Calculated properties

monoclinic Ga$_2$O$_3$, Si$_{O}$ defect, O site with CN = 3 (two neighbors are tetrahedral Ga), charge 0, Si off-center after relaxation, defect density 1E20/cm3, direction-averaged by r2SCAN + T-matrix and Boltzmann transport (remark: this method missed its lab check) → lattice thermal conductivity at 300 K (with only the defect's mass change) 18.6 W/(m K), lattice thermal conductivity at 300 K (with only the defect's force-constant change) 14.7 W/(m K)
diamond-cubic Ge [Fd-3m], Sb on Ge's site next to a vacancy of Ge, in its lowest form at each charge by DFT (r2SCAN) (remark: the spin is unsure) → transition level above valence band (-1/-2) 0.28 eV, pressure coefficient of the transition level's height above the valence band (-1/-2) -1 meV/GPa, pressure coefficient of the transition level's depth below the conduction band (-1/-2) 47 meV/GPa
In-Ga-O in the amorphous phase (In:Ga at. ratio 1:2), O atom (bonded to 1 In and 2 Ga; 3.34 Å from the defect) (the lower in shift of 2 such) at an O vacancy (charge 0; the missing O was bonded to 3 In and 1 Ga; nearest metals In at 1.7 Å, Ga at 2.1 Å, In at 2.3 Å, In at 2.4 Å and Ga at 3.0 Å) by DFT (r2SCAN) (remark: not checked against measurements; a learned potential made the glass; with the core hole its sign may differ) → initial-state O 1s binding-energy shift (relative to its element's mean in the defect-free film) -0.45 eV, initial-state O 1s binding-energy shift (relative to the same atom without the defect) 0.05 eV
MoP [P$\bar{6}$m2, hexagonal], C$_{i}$ defect, most favorable position, C surrounded by 3 Mo and 6 P atoms by DFT (r2SCAN) → shortest C-Mo distance 2.01 Å, shortest C-P distance 2.51 Å, distance of C from the nearest ideal Mo site 1.87 Å
an α-In2Se3-type monolayer of Ga2SSe2 (Se-Ga-S-Ga-Se from the bottom), uniform polarization reversal at fixed lattice by DFT (r2SCAN) (remark: not checked against measurements) → switching barrier 8.78 meV per 5-atom cell
In-Ga-O in the amorphous phase (In:Ga at. ratio 3:1), O atom (bonded to 2 In and 1 Ga at 1.85 to 2.24 Å), quenched structure 5, no defects by LAK on r2SCAN geometries (remark: such values missed their lab check; a learned potential made the glass) → quadrupole coupling C_Q of ¹⁷O 4.62 MHz
gaseous OsF2, name: osmium difluoride by G0W0@ωB97X-D3(BJ)//ωB97X-D3(BJ) (remark: not checked against measurements) → binding energy of occupied level 7 (counted from the highest, with levels of like energy grouped) 14.8 eV, binding energy of occupied level 8 (counted from the highest, with levels of like energy grouped) 14.9 eV, binding energy of occupied level 9 (counted from the highest, with levels of like energy grouped) 16.0 eV, binding energy of occupied level 10 (counted from the highest, with levels of like energy grouped) 16.8 eV, binding energy of occupied level 11 (counted from the highest, with levels of like energy grouped) 17.3 eV, binding energy of occupied level 12 (counted from the highest, with levels of like energy grouped) 35.7 eV
protonolysis reaction GaH$_2$(C$_2$H$_5$)(g) + H$_2$(g) → GaH$_3$(g) + C$_2$H$_6$(g) by ωB97M-V//ωB97X-D3(BJ) (remark: this method missed its lab check on activation energies) → activation enthalpy at 298 K (from separated reactants, singlet path) 126.8 kJ/mol
hydroxylated α-Al2O3(0001), with 15.3 bridging OH per nm², Sb atom (in C4H10O2Sb; bonded to 2 O, and to O of the surface) of the adsorbed product of the step O-H* + Sb(OEt)3 → O-Sb(OEt)2* + EtOH, coverage 0.73 per nm² by HSE06 ΔSCF on r2SCAN+rVV10 geometries (remark: its lab check passed, but had no case like this; its calibration, in a metal, may not carry over; the product may have lower forms; less sure, as electrons probably drifted into a level that the hole pulls down) → core-level Sb 3d5/2 binding energy (from the vacuum level of the adsorbate-free surface, calibrated to one measured line) 534.41 eV
elementary step TaCl$_5$(ads) + H(ads) → TaCl$_4$(ads) + HCl(ads) on Si-terminated TaSi$_2$(10$\bar{1}$2) at a precoverage of 13.8 H nm⁻², slab cell with a surface area of 1.53 nm² by optB88-vdW//rev-vdW-DF2 (remark: the same calculation in rev-vdW-DF2 missed its lab check on clean surfaces' barriers; the surface itself rearranges; the layer rearranges into a higher form than its reference, and a lower one may exist; the barrier may be too low, as DFT didn't follow the whole path; DFT didn't follow the whole path) → activation barrier from the separately adsorbed reactants 1.92 eV
fluorinated rutile SnO$_2$(110) surface with F coverage of 9.3 nm⁻², ligand transfer F* + Sn(acac)2 → acac* + SnF(acac), which hands acac to a top Sn atom (originally bonded to 5 O and 1 F), 1.29 nm² slab cell by RPBE//r2SCAN+rVV10 (remark: not checked against measurements; a structure isn't fully relaxed; its electronic state is in doubt; sensitive to the slab's thickness) → adsorption energy before reaction (negative if bound) -2.43 eV
hydroxylated ZnO (wurtzite) (0001), 5.6 bridging OH/nm^2, reaction O-H* + Ti(OiPr)4 → O-Ti(OiPr)3* + iPrOH (first ligand exchange), in-plane supercell area 1.08 nm² by rev-vdW-DF2//r2SCAN+rVV10 (remark: r2SCAN+rVV10 missed its lab check on barriers; crowded by its periodic images; the polar slab has an unscreened field) → activation barrier (from the adsorbed state) 0.72 eV, transition-state energy (relative to the separated reactants) -1.43 eV, reverse barrier (from the adsorbed products) 0.19 eV
phosphosilicate glass (P/Si molar ratio 0.125, simulated as Si$_{32}$P$_4$O$_{74}$), reaction P-O + HBr → P-Br + H-O of one molecule with one P-O bond, one typical scissile bond of 1.55 Å, first coordination shell of the attacked P: 4 O, of the leaving O: 1 P and 1 Si subtending 152° by transition-state theory on r2SCAN+rVV10 (remark: not checked against measurements; the glass is a bond-switching model; may be several orders of magnitude too high; rough, as the saddle's unstable mode wasn't resolved; no tunnelling or back reaction) → log10 of the rate constant in s⁻¹ (once the molecule is beside the bond, 25 °C) -29.6, log10 of the rate per bond in s⁻¹ (in equilibrium with the gas at 1 bar, 25 °C) -36.3
hexagonal La2O3 [P-3m1], interstitial H next to interstitial H, charge 0, C2h symmetry by RPBE at r2SCAN's lattice → bond length H-H (at the defect) 0.750 Å
Ga-Zn-O in the amorphous phase (Ga:Zn at. ratio 1:2), Zn atom (bonded to 3 O; to 4 O without the defect; 2.18 Å from the defect) at an O vacancy (charge 0; the missing O was bonded to 1 Ga and 3 Zn; nearest metals Zn at 1.5 Å, Ga at 1.7 Å, Zn at 2.2 Å, Zn at 2.2 Å and Zn at 3.3 Å) by DFT (r2SCAN) (remark: not checked against measurements; a learned potential made the glass; with the core hole its sign may differ) → initial-state Zn 1s binding-energy shift (relative to its element's mean in the defect-free film) 0.37 eV, initial-state Zn 1s binding-energy shift (relative to the same atom without the defect) 0.68 eV
F at the Cu(111)/TiN(111) coincidence interface with Ti-terminated TiN, 1 solute per 0.66 nm², 4:3 surface unit cell match, twist angle 30°, TiN strain -2.4% and -2.4% by DFT-PBEsol (remark: the same calculation in r2SCAN missed its lab check; an idealized interface, with no sites tried inside the TiN; the conductor would break within itself first) → Rice-Wang change in the work of separation per solute atom (negative if embrittling) (solute on the TiN fracture surface) -3.29 eV
a single Ge adatom on monolayer 1T-HfS2 by r2SCAN+rVV10 (remark: may depend on the cell and k-mesh) → distance to the nearest S atom (at its lowest site) 2.44 Å, height above the clean surface's outermost atom (at its lowest site) 1.32 Å, Bader charge (at its lowest site) 0.92 e, magnitude of its Hirshfeld spin moment (at its lowest site) 0.03 μB
AlN [P6$_3$mc, hexagonal], (10$\bar{1}$1) face, wurtzite, relaxed 1×1 cell of a 18.9 Å slab, cut between planes separated by 0.39 Å, both sides Al-terminated, on one of the two faces, the Al atom situated 1.85 Å below the outermost atom by DFT (r2SCAN) (remark: may depend on the slab's thickness) → outward displacement from the bulk site 0.17 Å, lateral displacement from the bulk site 0.02 Å, Bader charge 2.42 e, shortest Al-N distance 1.904 Å, atomic magnetic moment 0.00 μB
single Pd adatom on the Rh(100) surface by r2SCAN+rVV10 (remark: this method missed its lab check on barriers; the program warned about an electronic state) → hopping diffusion barrier in the easiest direction 0.794 eV
W(110)–amorphous HfO$_2$–W(110) junction with O added at an areal density of 6.2 nm⁻², Al on W's site (in the electrode's outer plane; nearest its centre are Al at 0.0 Å, O at 1.8 Å and W at 2.6 Å) in a stack by PBEsol on r2SCAN geometries (remark: atoms' shifts narrowly missed their lab check; one small model of the interface; the stack has a lower, rebuilt form) → initial-state O 1s binding-energy shift caused by the defect (one atom 2.8 Å from the defect's centre) -0.51 eV, initial-state W 4f binding-energy shift caused by the defect (one atom 2.9 Å from the defect's centre) -0.08 eV, initial-state W 4f binding-energy shift caused by the defect (one atom 3.0 Å from the defect's centre) 0.02 eV, initial-state W 4f binding-energy shift caused by the defect (one atom 3.1 Å from the defect's centre) 0.04 eV, initial-state O 1s binding-energy shift caused by the defect (one atom 3.2 Å from the defect's centre) 0.11 eV, initial-state O 1s binding-energy shift caused by the defect (one atom 3.3 Å from the defect's centre) -0.04 eV
gaseous IrBr3, name: iridium tribromide by binary-encounter-Bethe (BEB) theory on G0W0 levels//ωB97X-D3(BJ) (remark: not checked against measurements) → peak total electron-impact ionization cross section 19.1 Å², electron energy at the peak of the ionization cross section 64 eV
4H-SiC [P63mc], interstitial C next to interstitial F, in its lowest form at each charge by DFT (r2SCAN) (remark: not checked against measurements) → relaxation volume (charge -2, Fermi level at the valence band top) 18.3 Å³, relaxation volume (charge -2, Fermi level at the conduction band bottom) 17.6 Å³, slope of the formation energy with tensile biaxial strain in the (001) plane (charge -2, Fermi level at the valence band top) -497 meV/%, slope of the formation energy with tensile strain under uniaxial stress along [100] (charge -2, Fermi level at the valence band top, minimum over orientations) -270 meV/%, slope of the formation energy with tensile strain under uniaxial stress along [100] (charge -2, Fermi level at the valence band top, maximum over orientations) -163 meV/%
MoN [Pnma, orthorhombic], migration of the Ge interstitial, a > c > b by DFT (r2SCAN) → Bader charge of Ge (in the lowest state) -0.55 e, magnetic moment of Ge (in the lowest state) 0 μB, relaxation volume (in the lowest state) 22.0 Å³, shortest Ge-Mo distance (in the lowest state) 2.37 Å, shortest Ge-N distance (in the lowest state) 2.68 Å
encounter complex for gas-phase conversion of TiHCl$_3$ and BH$_3$ into TiH$_2$Cl$_2$ and BH$_2$Cl by ligand exchange, spin singlet by ωB97X-D3(BJ) → Ti-Cl distance (bond that the reaction breaks) 2.17 Å, Ti-Cl Mayer bond order (bond that the reaction breaks) 1.22, B-H distance (bond that the reaction breaks) 1.25 Å, B-H Mayer bond order (bond that the reaction breaks) 0.67, Ti-H distance (bond that the reaction forms) 1.94 Å, Ti-H Mayer bond order (bond that the reaction forms) 0.29
CHC adsorbed on the Al/Ru termination of RuAl(110) by r2SCAN+rVV10//rev-vdW-DF2 (remark: the same calculation in rev-vdW-DF2 missed its lab check; the slab's lower magnetic state isn't used) → formation energy (against CH4(g) and H2(g)) 2.43 eV
monoclinic ZrO$_2$ [P2$_1$/c, monoclinic], Tc$_{Zr}$ defect, charge +1, spin 1, about C1 symmetry, nucleus: O with 1 Tc at 2.09 Å and 3 Zr at 2.19 to 2.34 Å, 2.09 Å from the atom with the most spin by hybrid DFT (HSE06) → isotropic ¹⁷O hyperfine coupling a -2.34 MHz, axial ¹⁷O hyperfine coupling b (A∥ = a + 2b) 3.27 MHz, quadrupole coupling eQVzz/h of ¹⁷O -3.90 MHz, field-gradient asymmetry η 0.33, net spin on the atom (in its Voronoi cell) 0.050 electrons, net s spin on the atom (in its PAW sphere) 0.001 electrons
gaseous SrMe, name: methylstrontium by binary-encounter-Bethe (BEB) theory on G0W0 levels//ωB97X-D3(BJ) (remark: not checked against measurements) → total electron-impact ionization cross section at 8 eV 1.88 Å², total electron-impact ionization cross section at 10 eV 3.42 Å², total electron-impact ionization cross section at 12 eV 4.55 Å², total electron-impact ionization cross section at 15 eV 6.26 Å², total electron-impact ionization cross section at 20 eV 8.07 Å², total electron-impact ionization cross section at 30 eV 9.71 Å²
bare Ru(0001), C atom (bonded to 3 H and Si) of intact adsorbed SiMeCl3, coverage 0.99 per nm² by r2SCAN+rVV10 (remark: at best metastable, as a reacted form is lower) → shortest bond length C-H 1.09 Å, longest bond length C-H 1.10 Å, bond length C-Si 1.83 Å, height above the adsorbate-free surface's top heavy atom 3.6 Å
sphalerite ZnTe, (Cl$_{Te}$ + H$_{i}$) complex, charge 0, C2v symmetry, local vibrational mode: the 3rd highest of 4, a bend or wag of H across its bonds to Zn and Zn by PBEsol at r2SCAN's lattice → harmonic wavenumber (64-site cell, one k-point) 523 cm-1
2HF-mediated cleavage of the Si–N bond in the SiO_xN_y cluster Si(OSiH$_3$)(NH$_2$)$_2$–NHSiH$_3$ in aqueous solution, microsolvated by 3 additional H2O, c(preassociated etchant) = 1 mol/L, competing associative path, not the lowest path found by ωB97M-V/SMD//B3LYP-D4 (remark: this method missed its lab check; ωB97M-V's Si-N barriers are far below those from measured etch rates) → Gibbs energy barrier at 25 °C (largest rise from the reactants or any minimum reached first) 51.1 kJ/mol
reaction Al(N(CH3)2)2(acac)* → Al(N(CH3)2)2* + acac* on Al/Cu-terminated η2-CuAl(001) (axes b < c < a), acac: acetylacetonate by harmonic transition-state theory on RPBE//rev-vdW-DF2 (remark: no saddle, and the path may rise further) → log10 of the forward rate constant in s⁻¹ (200 °C) 2.4, log10 of the forward rate constant in s⁻¹ (300 °C) 4.4, log10 of the forward rate constant in s⁻¹ (400 °C) 5.8, log10 of the backward rate constant in s⁻¹ (300 °C, per site at unit coverages) 0.8, log10 of the reaction probability per collision from the gas (300 °C) -11.5
orthorhombic antipolar Hf$_{0.75}$Zr$_{0.25}$O$_2$ (space group No. 61, Pbca) containing barium on 6.25% of its cation sites and charge-balancing oxygen vacancies on 3.12% of its O sites, unstressed, disorder represented by a single Hf$_{23}$Zr$_7$Ba$_2$O$_{62}$ quasirandom cell by DFT-PBEsol (remark: not checked against measurements) → energy relative to the polar Pca21 phase -25.7 meV per formula unit